formula; system; theory; remark; result
SiO2(101) (α-cristobalite, 4.9 single silanols per nm² as prepared) after adsorption of HCl to a coverage of 1.2 per nm²; periodic surface cell, 1.63 nm² in area; r2SCAN+rVV10; -; "highest occupied level of the slab (relative to vacuum) -7.35 eV; lowest unoccupied level of the slab (relative to vacuum) -1.76 eV"
dimerized Si(100)-(2×1) with one terminal Si-H bond per dimer atom; "etch step (*O)2(*SiH)SiH + H(g) → (*O)(*SiH)SiH• + *OH (H• breaking the Si-O back bond, from the O side; O inserted in two of its back bonds), simulation box with 1.18 nm² in-plane area"; r2SCAN+rVV10; its k-points omit Γ, so the gap may be too wide; "highest occupied level of the slab (before the step, relative to vacuum) -5.26 eV; lowest unoccupied level of the slab (before the step, relative to vacuum) -3.48 eV; highest occupied level of the slab (after the step, with any gaseous product gone, relative to vacuum) -5.15 eV; lowest unoccupied level of the slab (after the step, with any gaseous product gone, relative to vacuum) -3.63 eV"